Computed values

Compound	Case	Theory	Iron Bader net charge at a total defect charge of -3 [e]
A-lanthanum(III) oxide	Fe substitutional on La	r²SCAN	0.41